DFT results

## bare (1̄11) surface of monoclinic HfO₂, Si atom (in I3Si; bonded to 3 I, and to O of the surface) of reacted SiI4 (split into I3Si (on Hf and O) and I (on Hf)), adsorbed at a surface density of 0.76 × 10¹⁴ per cm²
r2SCAN on r2SCAN+rVV10 geometries results
remark: other products may be lower
Q_Bader of Si (ground state): 2.35 e
Bader charge on core-ionised Si, counting the hole's positive charge: 1.23 e
gain in QTAIM electron population of the adsorbate due to the core hole (exaggerates the charge transfer): 0.30

## bare 4H-SiC(11-20), surface Si atom (bonded to 3 C, and to O of the adsorbate; 0.1 Å below the adsorbate-free surface's top heavy atom) beside intact adsorbed EtOH, coverage 0.93 per nm²
r2SCAN on r2SCAN+rVV10 geometries results
remark: at best metastable, as a reacted form is lower
Q_Bader of Si (ground state): 2.84 e
Bader charge on core-ionised Si, counting the hole's positive charge: 2.12 e

## hydroxylated wurtzite ZnO(10-10), with 3.0 terminal OH, 3.0 bridging OH and 3.0 H2O per nm², Si atom (in C3H9Si; bonded to 3 C, and to O of the surface) of the adsorbed product of the step O-H* + SiMe3(NMe2) → O-SiMe3* + HNMe2, coverage 0.75 per nm²
r2SCAN on r2SCAN+rVV10 geometries results
remark: the product may have lower forms
Q_Bader of Si (ground state): 2.90 e
Bader charge on core-ionised Si, counting the hole's positive charge: 2.30 e
gain in QTAIM electron population of the adsorbate due to the core hole (exaggerates the charge transfer): 0.25

## amorphous SiO2 with 4.1 OH per nm², Si atom (in C3H9OSi; bonded to H, O and C, and to O of the surface) of the adsorbed product of the step O-H* + SiHMe(OEt)2 → O-SiHMe(OEt)* + EtOH, coverage 0.69 per nm²
r2SCAN on r2SCAN+rVV10 geometries results
remark: one small patch, and a learned potential made the glass; the surface is metastable, as it has a lower form; the product may have lower forms
Q_Bader of Si (ground state): 2.96 e
Bader charge on core-ionised Si, counting the hole's positive charge: 2.58 e
gain in QTAIM electron population of the adsorbate due to the core hole (exaggerates the charge transfer): 0.22

## pristine NiSi(010) in the Pnma setting with b as the smallest lattice parameter, surface Si atom (bonded to 4 Ni and Si, and to Ti and I of the adsorbate; level with the adsorbate-free surface's top heavy atom) beside intact adsorbed TiI4, adsorbed at a surface density of 0.89 × 10¹⁴ per cm²
r2SCAN on r2SCAN+rVV10 geometries results
remark: the thin slab distorts; the surface is metastable, as it has a lower form; partly dissociated, with a bond stretched by over 18%; at best metastable, as a reacted form is lower
Q_Bader of Si (ground state): 0.25 e
Bader charge on core-ionised Si, counting the hole's positive charge: -0.51 e

## Si_i in amorphous Pd₈₀Si₂₀, initially placed in the largest voids and relaxed, averaged over sites
r²SCAN results
remark: a learned potential made the glass
electrons lost by Si at the lowest-barrier hop's transition state (Bader analysis): 1.30 e
Bader volume of Si at the saddle point of the lowest-barrier hop: 9.1 Å^3
magnetic moment of Si at the saddle point of the jump with the lowest migration barrier: 0 Bohr magnetons
first-neighbor distance of Si at the saddle of the hop with the lowest activation energy: 2.26 Å

## 2×1-reconstructed Si(100) slab with both atoms of every dimer singly Cl-terminated, surface Si atom (bonded to Cl and 2 Si, and to F of the adsorbate; 1.9 Å below the adsorbate-free surface's top heavy atom; one of 2 alike) beside reacted SF4 (split into F2S (with no bond to the surface) and 2 × F (on Si)), adsorbed at a surface density of 0.85 × 10¹⁴ per cm²
r2SCAN on r2SCAN+rVV10 geometries results
remark: other products may be lower
Q_Bader of Si (ground state): 1.33 e
Bader charge on core-ionised Si, counting the hole's positive charge: 0.61 e
highest minus lowest initial-state Si 2p3/2 core-level shift (CLS) among like atoms: 0.09 eV

## clean C54 TiSi₂(001) surface, surface Si atom (bonded to 2 Si and 3 Ti, and to O of the adsorbate; 0.1 Å below the adsorbate-free surface's top heavy atom) beside reacted W(CO)6 (split into C6O5W (on Si and Ti) and O (on Si and Ti)), adsorbed at a surface density of 0.64 × 10¹⁴ per cm²
r2SCAN on r2SCAN+rVV10 geometries results
remark: the thin slab distorts; the surface is metastable, as it has a lower form; other products may be lower
Q_Bader of Si (ground state): 0.15 e
Bader charge on core-ionised Si, counting the hole's positive charge: -0.35 e

## Si0.5Ge0.5(100)-(2×1), with one Cl on each dimer atom, surface Si atom (bonded to Cl and 2 Ge, and to F of the adsorbate; 1.2 Å below the adsorbate-free surface's top heavy atom) beside reacted F2 (split into 2 × F (on Si)), coverage 0.82 per nm²
r2SCAN on r2SCAN+rVV10 geometries results
remark: one random arrangement of the alloy; other products may be lower
Q_Bader of Si (ground state): 1.78 e
Bader charge on core-ionised Si, counting the hole's positive charge: 1.22 e